Q: What does r²SCAN give for tetragonal intermetallic TaIr4Al3 (#123)?
A: The atomic volume is 14.0 Å3/atom.

Q: What does r²SCAN give for Ti3ZnC (Pm-3m)?
A: The atomic volume is 14.3 Å3/atom.